Calculated properties

According to revPBE, Ba2ZrTiO6 (Amm2) has a heat of formation of -3.19 eV/atom.
At the DFT-PBEsol level, Zr4HfS10 (Immm) shows a heat of formation of -1.35 eV/atom.
At the SevenNet-l3i5 (machine-learned potential) level, Nb2TaGeO8 (Pmm2) (remark: doubtful: it relaxed to a cell whose proportions differ from the given one's by over 8%) shows a heat of formation of -2.19 eV/atom.
According to PET-MAD-S 1.6 (machine-learned potential), Y4P2Te3 (P-43m) has a heat of formation of -1.06 eV/atom.
At the DFT-PBE level, SrSnP (P4/nmm) shows a heat of formation of -0.76 eV/atom.
According to rVV10, PbSnO2 (Cmc21) has a heat of formation of -1.29 eV/atom.
According to DFT-PBEsol, CdSn3Te4 (P-43m) has a heat of formation of -0.01 eV/atom.
According to DFT-r2SCAN, Ge2N2O (Cmc21) (remark: doubtful: it includes the strain energy of another functional's geometry) has a heat of formation of -0.63 eV/atom.
At the SevenNet-l3i5+D3(BJ) (machine-learned potential) level, InAl3O6 (R-3) shows a heat of formation of -2.66 eV/atom.
At the MACE-MPA-0 (machine-learned potential) level, Mo2IrCo (P3m1) shows a heat of formation of 0.10 eV/atom.
At the PET-OMAD-S (machine-learned potential) level, CdPbPSb (R3m) shows a heat of formation of 0.23 eV/atom.
According to PBE+U, Na2Mn2TeO6 (C2/m) has a heat of formation of -1.92 eV/atom.
At the DFT (LDA) level, Ba4Al2TaNbO12 (I4/mmm) (remark: doubtful: it includes the strain energy of another functional's geometry) shows a heat of formation of -3.54 eV/atom.
According to MACE-MPA-0+D3(BJ) (machine-learned potential), MgZnGa4O8 (F-43m) has a heat of formation of -2.19 eV/atom.
According to SevenNet-l3i5 (machine-learned potential), PtCdPb (P-42m) has a heat of formation of -0.23 eV/atom.
According to DFT-PBE, Mg2YPO6 (Cc) has a heat of formation of -2.56 eV/atom.